Relaxed structures from a DFT study of an ordered monolayer of the thiol C6H5F9S (R-SH → RS* + H*, R = 1H,1H,2H,2H-perfluorohexyl, H* on a surface anion) on bare AlN(10-10)

They can include metastable forms, forms that only their symmetry keeps from distorting, and reference structures, such as a clean host or a free molecule. Many lattices were held, and may come from another functional. Learned potentials proposed many of the starting structures, and made any amorphous part.

A slab (16 Al, 6 C, 9 F, 5 H, 16 N and 1 S atoms), relaxed in rev-vdW-DF2 with the first 16 atoms held:
53
Lattice="-5.0804 2.9243 0 -0.3952 -5.8486 0 0 0 36" pbc="T T F"
N -4.994 -0.531 1
N -2.256 0.931 1
Al -4.17 -2.074 1.201
Al -1.432 -0.612 1.201
Al -1.557 -3.671 1.763
N -2.452 -1.996 1.84
Al -3.9 0.716 1.763
N -4.794 2.39 1.84
N -1.293 -4.165 3.64
N -3.636 0.221 3.64
Al -0.405 -5.829 3.68
Al -2.747 -1.443 3.68
Al -2.936 -4.384 4.512
Al -0.198 -2.921 4.512
N -3.832 -2.706 4.535
N -1.094 -1.244 4.535
Al -1.379 -0.719 6.342
N -5.011 -0.517 6.335
N -2.263 0.963 6.33
Al -4.105 -2.188 6.352
N -2.442 -1.986 7.233
Al -3.921 0.755 7.192
Al -1.564 -3.659 7.266
N -4.831 2.431 7.255
N -3.602 0.205 8.941
Al -2.759 -1.49 9.036
Al -5.452 -2.885 9.091
N -1.31 -4.16 9.172
Al -3.075 -4.304 9.902
N -3.843 -2.664 9.913
N -1.069 -1.293 9.922
Al -5.168 0.001 9.933
H -1.275 -0.992 10.887
S -3.655 0.341 11.835
H -4.927 2.317 12.449
H -3.054 -2.794 12.915
C -4.283 1.612 12.996
C -3.52 -3.478 13.648
H -4.878 1.08 13.754
H -2.755 -4.175 14.025
F -4.976 -1.741 14.405
F -2.501 -0.837 14.742
C -4.022 -2.658 14.823
C -2.897 -1.866 15.566
F -1.821 -2.695 15.736
F -4.249 2.367 15.74
F -4.393 -0.499 16.812
F -1.842 0.66 16.879
C -3.279 -1.275 16.96
C -2.181 -0.399 17.648
F -3.557 -2.296 17.822
F -1.074 -1.129 17.902
F -2.675 0.064 18.818

A slab (16 Al, 6 C, 9 F, 5 H, 16 N and 1 S atoms), relaxed in rev-vdW-DF2 with the first 16 atoms held:
53
Lattice="5.4756 2.9243 0 -2.3426 4.3864 0 0 0 36" pbc="T T F"
N 0.482 2.393 1
N 3.22 3.856 1
Al 1.306 0.851 1.201
Al 4.044 2.313 1.201
Al -1.162 2.178 1.763
Al 1.576 3.64 1.763
N -2.057 3.853 1.84
N 0.681 5.315 1.84
N -0.898 1.683 3.64
N 1.839 3.146 3.64
Al -0.01 0.019 3.68
Al 2.728 1.481 3.68
Al 0.197 2.927 4.512
Al 2.935 4.389 4.512
N -0.699 4.605 4.535
N 2.039 6.067 4.535
Al 4.108 2.21 6.345
N 0.45 2.404 6.335
N 3.227 3.892 6.331
Al 1.357 0.731 6.351
Al 1.563 3.665 7.173
N 0.678 5.337 7.212
Al -1.176 2.206 7.283
N 3.391 6.805 7.278
N 1.856 3.125 8.93
Al 2.686 1.437 9.019
Al 0.054 0.036 9.113
N -0.901 1.687 9.181
Al 0.246 3.045 9.914
Al 2.85 4.363 9.903
N -0.673 4.606 9.917
N 2.033 6.056 9.91
H 1.812 6.324 10.881
S 1.888 3.251 11.807
H 1.346 5.451 12.732
H -0.823 4.362 12.761
C 1.322 4.417 13.104
C -0.103 4.054 13.54
H -0.189 2.968 13.698
H 2.025 4.321 13.943
F 5.033 3.47 14.548
F 1.953 1.728 14.711
C -0.441 4.736 14.851
C -1.857 4.384 15.409
F 3.461 5.947 15.375
F 0.493 4.402 15.806
F 3.25 3.458 16.599
C 0.178 0.485 16.864
F 0.309 1.843 16.899
C 4.237 3.051 17.427
F 1.786 6.106 17.62
F -1.264 4.316 17.725
F 4.084 3.675 18.617

A slab (16 Al, 6 C, 9 F, 5 H, 16 N and 1 S atoms), relaxed in rev-vdW-DF2 with the first 16 atoms held:
53
Lattice="5.4756 2.9243 0 -2.3426 4.3864 0 0 0 36" pbc="T T F"
N 0.482 2.393 1
N 3.22 3.856 1
Al 1.306 0.851 1.201
Al 4.044 2.313 1.201
Al -1.162 2.178 1.763
Al 1.576 3.64 1.763
N -2.057 3.853 1.84
N 0.681 5.315 1.84
N -0.898 1.683 3.64
N 1.839 3.146 3.64
Al -0.01 0.019 3.68
Al 2.728 1.481 3.68
Al 0.197 2.927 4.512
Al 2.935 4.389 4.512
N -0.699 4.605 4.535
N 2.039 6.067 4.535
Al 4.101 2.202 6.346
N 0.472 2.419 6.339
N 3.204 3.876 6.33
Al 1.367 0.737 6.351
Al 1.567 3.673 7.235
Al 4.291 5.124 7.216
N 3.398 6.798 7.24
N 0.672 5.348 7.25
N 4.573 4.587 9.029
Al 0.036 0.019 9.069
Al 2.696 1.448 9.082
N 1.85 3.147 9.07
Al 0.128 3.017 9.747
N -0.696 4.591 9.915
N 2.044 6.051 9.891
Al 2.951 4.398 9.977
H 1.882 6.368 10.865
S 3.516 3.987 12.111
H 1.167 4.696 12.312
C 1.995 4.511 13.018
H 1.422 2.466 13.511
H 2.222 5.459 13.526
F -0.73 3.922 13.873
C 1.598 3.427 14.022
H 2.401 3.269 14.759
C 0.325 3.797 14.762
F -0.243 1.544 15.199
F 0.458 5.021 15.391
C -0.07 2.745 15.842
F 3.049 6.003 15.831
F 0.98 2.634 16.715
C -1.354 3.022 16.679
F 3.63 3.65 17.227
F -1.229 4.217 17.324
C 3.778 4.879 17.771
F 2.609 5.232 18.356
F -0.74 1.902 18.72

A slab (40 Al, 12 C, 18 F, 10 H, 40 N and 2 S atoms), relaxed in rev-vdW-DF2 with the first 40 atoms held:
122
Lattice="-13.2937 -1.4621 0 -0.3952 -5.8486 0 0 0 36" pbc="T T F"
N -5.389 -6.379 1
N -13.207 -4.917 1
N -2.651 -4.917 1
N -10.469 -3.455 1
N -7.731 -1.993 1
Al -12.383 -6.46 1.201
Al -9.645 -4.998 1.201
Al -6.907 -3.536 1.201
Al -4.17 -2.074 1.201
Al -1.432 -0.612 1.201
N -10.665 -6.383 1.84
Al -4.295 -5.133 1.763
N -7.927 -4.92 1.84
Al -12.113 -3.671 1.763
Al -1.557 -3.671 1.763
N -5.19 -3.458 1.84
Al -9.376 -2.209 1.763
N -13.008 -1.996 1.84
N -2.452 -1.996 1.84
Al -6.638 -0.747 1.763
N -4.031 -5.627 3.64
N -11.849 -4.165 3.64
N -1.293 -4.165 3.64
N -9.112 -2.703 3.64
N -6.374 -1.241 3.64
Al -10.961 -5.829 3.68
Al -0.405 -5.829 3.68
Al -8.223 -4.367 3.68
Al -5.485 -2.905 3.68
Al -2.747 -1.443 3.68
N -12.045 -7.092 4.535
Al -5.674 -5.846 4.512
N -9.308 -5.63 4.535
Al -2.936 -4.384 4.512
N -6.57 -4.168 4.535
Al -10.754 -2.921 4.512
Al -0.198 -2.921 4.512
N -3.832 -2.706 4.535
Al -8.017 -1.459 4.512
N -1.094 -1.244 4.535
Al -12.319 -6.565 6.346
N -5.398 -6.377 6.315
N -13.218 -4.885 6.337
Al -6.854 -3.638 6.337
N -10.472 -3.427 6.345
N -7.756 -1.969 6.316
Al -9.584 -5.109 6.354
N -2.666 -4.897 6.356
Al -4.108 -2.203 6.353
Al -1.367 -0.726 6.36
Al -7.057 -6.565 7.184
N -10.688 -6.358 7.247
Al -4.328 -5.145 7.231
N -7.931 -4.878 7.238
Al -12.114 -3.637 7.233
Al -1.572 -3.627 7.219
N -5.207 -3.471 7.225
Al -9.378 -2.176 7.259
N -13.007 -1.957 7.252
N -2.471 -1.959 7.255
N -6.371 -1.288 8.929
Al -5.444 -2.925 9.03
Al -10.902 -5.831 9.074
N -4.079 -5.664 9.111
Al -8.251 -4.383 9.066
N -11.846 -4.172 9.054
N -1.278 -4.17 9.075
N -9.075 -2.678 9.095
Al -2.736 -1.469 9.14
Al -0.025 -0.015 9.075
Al -3.014 -4.286 9.717
Al -0.252 -2.789 9.786
N -12.021 -7.123 9.929
Al -5.764 -5.935 9.928
N -9.298 -5.613 9.891
N -6.545 -4.21 9.915
N -3.844 -2.725 9.899
Al -7.995 -1.324 9.893
N -1.093 -1.219 9.922
Al -10.714 -2.964 9.988
H -12.144 -6.793 10.898
H -6.697 -3.883 10.882
F -13.501 -4.871 11.828
S -6.417 -1.151 11.83
H -0.071 -0.933 12.041
S -10.434 -3.696 12.106
H -7.957 -4.935 12.421
F -2.278 -4.852 12.572
F -2.484 -1.987 12.77
C -7.492 -5.754 12.988
F -4.652 -3.761 13.002
C -12.99 -2.782 13.008
H -11.234 -1.568 13.036
C -0.239 -2.718 13.129
C -11.475 -2.635 13.176
H -9.51 -6.427 13.398
H -6.643 -5.37 13.568
C -1.729 -2.751 13.607
C -2.408 -4.146 13.751
H -0.186 -0.732 13.8
C -8.537 -6.389 13.91
F -12.815 -4.998 13.941
C -3.937 -4.126 14.086
H -11.19 -2.885 14.21
H -7.861 -1.57 14.194
F -4.306 -5.381 14.442
F -1.779 -4.84 14.741
F -8.949 -4.26 14.938
F -1.734 -2.178 14.856
F -4.209 -3.286 15.103
C -8.677 -5.595 15.193
F -10.92 -6.382 15.388
F -7.49 -5.622 15.903
C -9.797 -6.127 16.138
F -8.982 -1.467 16.675
F -11.017 -4.176 16.764
C -10.226 -5.162 17.291
F -12.078 -6.55 17.926
F -9.125 -4.586 17.853
C -11.039 -5.845 18.436
F -10.26 -6.675 19.16
F -11.529 -4.889 19.258

A slab (40 Al, 12 C, 18 F, 10 H, 40 N and 2 S atoms), relaxed in rev-vdW-DF2 with the first 40 atoms held:
122
Lattice="-13.2937 -1.4621 0 -0.3952 -5.8486 0 0 0 36" pbc="T T F"
N -5.389 -6.379 1
N -13.207 -4.917 1
N -2.651 -4.917 1
N -10.469 -3.455 1
N -7.731 -1.993 1
Al -12.383 -6.46 1.201
Al -9.645 -4.998 1.201
Al -6.907 -3.536 1.201
Al -4.17 -2.074 1.201
Al -1.432 -0.612 1.201
N -10.665 -6.383 1.84
Al -4.295 -5.133 1.763
N -7.927 -4.92 1.84
Al -12.113 -3.671 1.763
Al -1.557 -3.671 1.763
N -5.19 -3.458 1.84
Al -9.376 -2.209 1.763
N -13.008 -1.996 1.84
N -2.452 -1.996 1.84
Al -6.638 -0.747 1.763
N -4.031 -5.627 3.64
N -11.849 -4.165 3.64
N -1.293 -4.165 3.64
N -9.112 -2.703 3.64
N -6.374 -1.241 3.64
Al -10.961 -5.829 3.68
Al -0.405 -5.829 3.68
Al -8.223 -4.367 3.68
Al -5.485 -2.905 3.68
Al -2.747 -1.443 3.68
N -12.045 -7.092 4.535
Al -5.674 -5.846 4.512
N -9.308 -5.63 4.535
Al -2.936 -4.384 4.512
N -6.57 -4.168 4.535
Al -10.754 -2.921 4.512
Al -0.198 -2.921 4.512
N -3.832 -2.706 4.535
Al -8.017 -1.459 4.512
N -1.094 -1.244 4.535
Al -12.328 -6.561 6.34
N -5.404 -6.35 6.341
N -13.229 -4.891 6.318
N -2.649 -4.888 6.342
N -10.478 -3.449 6.319
Al -4.106 -2.18 6.344
Al -9.587 -5.126 6.356
Al -6.849 -3.653 6.356
N -7.752 -1.976 6.355
Al -1.366 -0.721 6.35
Al -7.06 -6.556 7.216
N -10.683 -6.393 7.233
Al -4.291 -5.098 7.221
Al -12.136 -3.636 7.188
N -5.194 -3.425 7.239
Al -9.408 -2.219 7.244
N -2.469 -1.972 7.232
N -13.015 -1.948 7.246
N -7.949 -4.884 7.26
Al -1.556 -3.638 7.261
N -11.849 -4.202 8.934
Al -10.924 -5.841 9.038
N -4.01 -5.634 9.042
Al -0.438 -5.835 9.077
N -1.26 -4.13 9.106
Al -5.505 -2.952 9.059
N -9.157 -2.737 9.129
Al -2.681 -1.445 9.051
N -6.372 -1.264 9.076
Al -8.22 -4.396 9.152
Al -5.72 -5.725 9.714
Al -8.1 -1.359 9.761
N -12.027 -7.126 9.923
N -9.328 -5.645 9.912
Al -13.474 -4.233 9.903
N -6.557 -4.172 9.92
Al -10.852 -3.003 9.942
N -3.811 -2.73 9.871
N -1.101 -1.211 9.907
Al -2.902 -4.415 9.998
H -3.957 -2.383 10.828
H -12.176 -6.797 10.89
S -11.944 -4.068 11.825
H -5.519 -3.68 12
S -2.812 -4.907 12.213
F -7.686 -2.177 12.214
F -5.203 -1.109 12.196
H -13.275 -2.127 12.392
H -3.123 -2.507 12.55
F -7.713 -5.391 12.743
C -5.088 -3.374 12.972
C -3.551 -3.419 13
C -12.7 -2.855 12.985
F -10.253 -6.682 13.087
C -5.562 -1.972 13.262
C -7.098 -1.806 13.427
H -1.098 -2.676 13.45
H -11.884 -2.338 13.509
H -5.501 -4.049 13.738
C -8 -6.226 13.785
H -3.219 -3.429 14.045
C -0.374 -2.04 13.981
C -9.527 -6.114 14.079
F -9.823 -4.803 14.17
F -7.537 -2.677 14.377
F -4.952 -1.457 14.379
F -12.51 -5.53 14.503
H -0.935 -1.234 14.486
F -7.357 -5.774 14.903
C -13.002 -4.352 15.047
F -9.841 -6.719 15.244
F -1.734 -3.97 15.649
F -11.938 -3.682 15.612
C -0.66 -3.314 16.207
F -13.032 -6.919 16.712
F -1.126 -2.182 16.823
C -13.352 -5.725 17.294
F -12.221 -5.17 17.817
F -2.171 -5.126 18.069
C -1.007 -4.588 18.497
F -1.277 -3.479 19.22
F -0.389 -5.485 19.298

A slab (40 Al, 12 C, 18 F, 10 H, 40 N and 2 S atoms), relaxed in rev-vdW-DF2 with the first 40 atoms held:
122
Lattice="-13.2937 -1.4621 0 -0.3952 -5.8486 0 0 0 36" pbc="T T F"
N -5.389 -6.379 1
N -13.207 -4.917 1
N -2.651 -4.917 1
N -10.469 -3.455 1
N -7.731 -1.993 1
Al -12.383 -6.46 1.201
Al -9.645 -4.998 1.201
Al -6.907 -3.536 1.201
Al -4.17 -2.074 1.201
Al -1.432 -0.612 1.201
N -10.665 -6.383 1.84
Al -4.295 -5.133 1.763
N -7.927 -4.92 1.84
Al -12.113 -3.671 1.763
Al -1.557 -3.671 1.763
N -5.19 -3.458 1.84
Al -9.376 -2.209 1.763
N -13.008 -1.996 1.84
N -2.452 -1.996 1.84
Al -6.638 -0.747 1.763
N -4.031 -5.627 3.64
N -11.849 -4.165 3.64
N -1.293 -4.165 3.64
N -9.112 -2.703 3.64
N -6.374 -1.241 3.64
Al -10.961 -5.829 3.68
Al -0.405 -5.829 3.68
Al -8.223 -4.367 3.68
Al -5.485 -2.905 3.68
Al -2.747 -1.443 3.68
N -12.045 -7.092 4.535
Al -5.674 -5.846 4.512
N -9.308 -5.63 4.535
Al -2.936 -4.384 4.512
N -6.57 -4.168 4.535
Al -10.754 -2.921 4.512
Al -0.198 -2.921 4.512
N -3.832 -2.706 4.535
Al -8.017 -1.459 4.512
N -1.094 -1.244 4.535
N -5.403 -6.346 6.324
Al -9.59 -5.124 6.344
N -13.226 -4.907 6.334
N -2.65 -4.882 6.326
N -10.481 -3.441 6.323
Al -4.103 -2.175 6.347
Al -1.377 -0.714 6.341
Al -12.323 -6.576 6.353
Al -6.849 -3.648 6.357
N -7.749 -1.971 6.364
Al -7.029 -6.563 7.247
N -10.66 -6.384 7.242
Al -4.311 -5.074 7.191
Al -12.137 -3.641 7.192
N -5.21 -3.403 7.224
N -2.44 -1.974 7.228
N -7.963 -4.902 7.251
Al -1.571 -3.65 7.265
Al -9.398 -2.216 7.251
N -13.039 -1.963 7.254
N -3.991 -5.624 8.941
N -11.831 -4.203 8.946
Al -10.989 -5.894 9.046
Al -2.777 -1.465 9.03
Al -13.667 -7.27 9.085
Al -8.171 -4.399 9.08
Al -5.458 -2.898 9.089
N -9.154 -2.759 9.141
N -6.339 -1.195 9.104
N -1.304 -4.161 9.166
Al -7.983 -1.513 9.849
N -12.057 -7.082 9.919
N -9.285 -5.714 9.947
Al -5.608 -5.688 9.889
Al -13.41 -4.375 9.932
Al -3.073 -4.296 9.895
N -6.57 -4.139 9.877
Al -10.912 -2.874 9.896
N -3.829 -2.66 9.883
N -1.079 -1.277 9.916
H -9.494 -5.423 10.914
H -1.275 -0.959 10.876
F -7.643 -1.951 11.788
S -4.206 -5.285 11.905
S -11.961 -4.097 11.86
H -4.607 -2.928 11.893
H -6.872 -4.217 12.065
H -12.71 -1.86 12.412
C -4.847 -3.712 12.631
C -6.353 -3.75 12.926
H -1.442 -1.833 12.924
C -12.601 -2.797 12.982
F -9.961 -1.188 12.994
C -6.956 -2.379 13.079
F -6.063 -1.393 13.3
F -8.627 -5.758 13.499
H -4.277 -3.531 13.552
H -11.827 -2.648 13.747
C -0.615 -1.766 13.651
H -6.576 -4.32 13.844
C -9.401 -6.794 13.938
F -8.956 -3.302 13.999
H -0.506 -2.758 14.122
C -8.123 -2.228 14.099
F -1.579 -5.355 14.211
F -3.271 -1.535 14.53
C -1.018 -0.782 14.734
F -11.052 -5.408 14.949
C -10.118 -6.337 15.249
F -7.548 -2.24 15.343
C -2.338 -1.176 15.467
F -3.966 -4.985 15.562
F -13.321 -2.15 15.692
F -10.331 -1.545 15.836
F -9.231 -5.795 16.11
F -2.074 -2.28 16.239
C -3.376 -5.922 16.368
F -5.003 -1.336 16.677
F -2.415 -5.311 17.118
C -4.085 -0.594 17.345
F -5.109 -5.38 17.899
F -3.553 -1.341 18.332

A slab (24 Al, 6 C, 9 F, 5 H, 24 N and 1 S atoms), relaxed in rev-vdW-DF2 with the first 24 atoms held:
69
Lattice="8.2133 4.3864 0 -2.3426 4.3864 0 0 0 36" pbc="T T F"
N 0.482 2.393 1
N 3.22 3.856 1
N 5.958 5.318 1
Al 1.306 0.851 1.201
Al 4.044 2.313 1.201
Al 6.782 3.775 1.201
Al -1.162 2.178 1.763
Al 1.576 3.64 1.763
N -2.057 3.853 1.84
Al 4.313 5.102 1.763
N 0.681 5.315 1.84
N 3.419 6.777 1.84
N -0.898 1.683 3.64
N 1.839 3.146 3.64
N 4.577 4.608 3.64
Al -0.01 0.019 3.68
Al 2.728 1.481 3.68
Al 5.466 2.944 3.68
Al 0.197 2.927 4.512
Al 2.935 4.389 4.512
N -0.699 4.605 4.535
Al 5.672 5.851 4.512
N 2.039 6.067 4.535
N 4.776 7.529 4.535
Al 1.38 0.741 6.35
N 0.486 2.418 6.318
Al 6.835 3.664 6.339
N 5.934 5.332 6.316
Al 4.1 2.193 6.369
N 3.205 3.882 6.368
Al -1.172 2.204 7.167
Al 4.312 5.138 7.239
N 6.14 8.25 7.201
Al 1.541 3.66 7.262
N 0.664 5.344 7.266
N 3.415 6.813 7.263
N 7.328 6.04 8.922
Al -2.279 4.416 9.006
Al 5.431 2.905 9.091
N 1.813 3.113 9.131
N 4.615 4.622 9.117
Al 0.383 5.82 9.168
Al 2.869 4.495 9.747
Al 0.073 2.949 9.899
N -0.717 4.569 9.913
Al 5.753 5.913 9.887
N 2.045 6.062 9.935
N 4.797 7.526 9.885
H 4.687 7.85 10.856
S 7.182 6.021 11.804
F 4.077 5.279 12.464
H 6.14 8.03 12.709
F 3.719 7.455 12.8
F 1.497 4.671 13.106
C 6.513 7.086 13.135
F 3.486 2.481 13.221
C 4.092 6.281 13.426
H -0.83 2.944 13.76
C 1.523 5.765 13.923
C 5.472 6.418 14.043
F 1.558 1.125 14.425
H 5.8 5.415 14.359
C 2.975 5.969 14.469
C 0.432 5.525 15.023
H 5.361 7.033 14.953
F 3.33 4.842 15.163
F 2.952 7.024 15.353
F 0.62 4.331 15.635
F 2.772 2.109 15.96

A slab (24 Al, 6 C, 9 F, 5 H, 24 N and 1 S atoms), relaxed in rev-vdW-DF2 with the first 24 atoms held:
69
Lattice="-7.8182 1.4622 0 -0.3952 -5.8486 0 0 0 36" pbc="T T F"
N -2.651 -4.917 1
N -7.731 -1.993 1
N -4.993 -0.531 1
Al -6.907 -3.536 1.201
Al -4.17 -2.074 1.201
Al -1.432 -0.612 1.201
Al -1.557 -3.671 1.763
N -5.19 -3.458 1.84
N -2.452 -1.996 1.84
Al -6.638 -0.746 1.763
Al -3.9 0.716 1.763
N -7.532 0.928 1.84
N -1.293 -4.165 3.64
N -6.374 -1.241 3.64
N -3.636 0.221 3.64
Al -0.405 -5.829 3.68
Al -5.485 -2.905 3.68
Al -2.747 -1.443 3.68
Al -2.936 -4.384 4.512
N -6.57 -4.168 4.535
Al -0.198 -2.921 4.512
N -3.832 -2.706 4.535
N -1.094 -1.244 4.535
Al -5.279 0.003 4.512
N -2.652 -4.902 6.321
Al -6.854 -3.639 6.347
Al -4.108 -2.186 6.349
N -5.014 -0.513 6.322
N -7.746 -1.961 6.364
Al -1.366 -0.735 6.355
Al -4.311 -5.102 7.188
Al -1.591 -3.657 7.243
N -5.221 -3.427 7.236
N -2.459 -1.986 7.222
Al -6.634 -0.712 7.249
N -7.531 0.964 7.263
N -3.626 0.194 8.93
N -1.308 -4.188 9.123
Al -5.425 -2.915 9.07
Al -2.743 -1.482 9.068
N -6.35 -1.245 9.139
Al -0.034 -0.01 9.089
Al -0.289 -2.782 9.734
Al -3.05 -4.381 9.914
N -6.545 -4.212 9.929
N -3.819 -2.731 9.882
N -1.113 -1.223 9.906
Al -5.159 0.003 9.953
H -6.667 -3.911 10.909
H -3.351 -1.863 11.757
S -3.855 0.503 11.949
F -1.11 -3.24 12.308
H -1.152 -0.667 12.257
C -3.243 -1.122 12.567
F -6.397 -2.621 13.136
C -1.803 -1.044 13.064
C -1.292 -2.414 13.448
H -3.918 -1.395 13.387
F -6.882 -0.118 13.464
H -1.712 -0.389 13.946
C -7.732 -0.935 14.169
F -2.181 -3.087 14.251
C -7.025 -2.324 14.319
F -7.946 -3.298 14.574
F -5.222 -3.517 15.308
F -5.133 -1.32 15.41
F -7.912 -0.395 15.415
C -5.958 -2.396 15.46
F -6.555 -2.431 16.669

A slab (24 Al, 6 C, 9 F, 5 H, 24 N and 1 S atoms), relaxed in rev-vdW-DF2 with the first 24 atoms held:
69
Lattice="8.2133 4.3864 0 -2.3426 4.3864 0 0 0 36" pbc="T T F"
N 0.482 2.393 1
N 3.22 3.856 1
N 5.958 5.318 1
Al 1.306 0.851 1.201
Al 4.044 2.313 1.201
Al 6.782 3.775 1.201
Al -1.162 2.178 1.763
Al 1.576 3.64 1.763
N -2.057 3.853 1.84
Al 4.313 5.102 1.763
N 0.681 5.315 1.84
N 3.419 6.777 1.84
N -0.898 1.683 3.64
N 1.839 3.146 3.64
N 4.577 4.608 3.64
Al -0.01 0.019 3.68
Al 2.728 1.481 3.68
Al 5.466 2.944 3.68
Al 0.197 2.927 4.512
Al 2.935 4.389 4.512
N -0.699 4.605 4.535
Al 5.672 5.851 4.512
N 2.039 6.067 4.535
N 4.776 7.529 4.535
Al 1.369 0.746 6.339
N 0.486 2.423 6.316
Al 6.832 3.653 6.349
N 5.935 5.328 6.317
Al 4.11 2.199 6.369
N 3.203 3.881 6.369
Al 1.546 3.663 7.246
N -2.054 3.874 7.199
Al 7.036 6.588 7.162
Al 4.316 5.14 7.26
N 0.651 5.34 7.272
N 3.403 6.805 7.262
N -0.875 1.659 8.913
Al 5.813 8.74 9.003
Al 2.78 1.492 9.101
N 1.805 3.126 9.131
N 4.62 4.609 9.12
Al 3.163 7.303 9.155
Al 2.893 4.504 9.76
Al 0.09 2.897 9.893
N -0.711 4.594 9.903
Al 5.73 5.955 9.894
N 2.042 6.059 9.942
N 4.817 7.518 9.897
H -0.924 4.86 10.876
S -0.866 1.786 11.804
H 4.663 7.556 12.156
F 4.441 5.071 12.438
H -1.299 3.965 12.813
C 5.102 7.275 13.134
C 6.628 7.318 13.056
F 2.092 4.039 13.342
F 2.318 6.759 13.275
C 4.529 5.936 13.536
H 4.781 8.02 13.88
H -1.132 2.671 14.021
C 3.101 6.058 14.149
F 0.083 5.545 14.435
C 2.352 4.735 14.496
F 5.324 5.29 14.466
C 0.978 4.907 15.227
F 3.135 3.972 15.31
F 3.225 6.777 15.313
F 0.496 3.669 15.508
F 1.101 5.582 16.385
